{"formula": "cubic RuIn₄", "sg": "Im-3m, #229", "case": "99Ru nuclear gamma resonance (NGR) spectrum", "xc": "r²SCAN", "δ_IS (Ru, rel. to Ru metal) [mm/s]": -0.61, "e²qQ for Ru [mm/s]": 0.00}
{"formula": "tetragonal Ca₂Ni₄RuGe₃", "sg": "P-4m2, #115", "case": "99Ru nuclear gamma resonance (NGR) spectrum", "xc": "r²SCAN", "δ_IS (Ru, rel. to Ru metal) [mm/s]": -0.16, "e²qQ for Ru [mm/s]": -0.16, "Ru-site V_zz [×10²¹ V/m²]": -2.10, "ruthenium electric field gradient (EFG) asymmetry parameter": 0.00}
{"formula": "tetragonal Ba₂PdRuO₆", "sg": "I4/m, #87", "case": "99Ru nuclear gamma resonance (NGR) spectrum", "xc": "r²SCAN", "δ_IS (Ru, rel. to Ru metal) [mm/s]": 0.15, "e²qQ for Ru [mm/s]": -0.37, "Ru-site V_zz [×10²¹ V/m²]": -4.81, "ruthenium electric field gradient (EFG) asymmetry parameter": 0.06}
{"formula": "rhombohedral Sc₄CoRu₂Sn", "sg": "R-3m, #166", "case": "99Ru nuclear gamma resonance (NGR) spectrum", "xc": "r²SCAN", "δ_IS (Ru, rel. to Ru metal) [mm/s]": -0.02, "e²qQ for Ru [mm/s]": -0.07, "Ru-site V_zz [×10²¹ V/m²]": -0.89, "ruthenium electric field gradient (EFG) asymmetry parameter": 0.00}